When gaseous AuCl(CO)⁺ (doublet, cation of: carbonylchlorogold) is calculated with ωB97X-D3(BJ), the Au–Cl separation is 2.259 Å, the Au–C separation is 1.997 Å and the C–Au–Cl angle is 180 deg.